Simulation summary

## quartz (SiO2) [P3221], substitutional Cr impurity at the Si site (Cr_Si), charge +1, spin 1/2, about C2 symmetry, nucleus: Si with 4 O at 1.59 to 1.67 Å, 3.17 Å from the atom with the most spin, mean of 2 alike
DD-PBE0 on HSE06 geometries results
net spin on the atom (in its Voronoi cell): 0.002 electrons